First-principles data

[r²SCAN] InIr2Ta2Sb [No. 122], at T = 300 K: heat-carrier mean free path (median) = 72 nm, median group velocity v_g of the heat carriers = 2.3 km s⁻¹, median heat-carrier lifetime = 24 ps